Computed values

Calculations on Fe₇Pt₈Mn [Cmmm] with PBEsol yield an enthalpy of formation of -0.21 eV/atom. Calculations on CsTlF3 [Fm-3m] with LDA yield a hole effective mass m_h* harmonically averaged over directions of 0.897 m_e.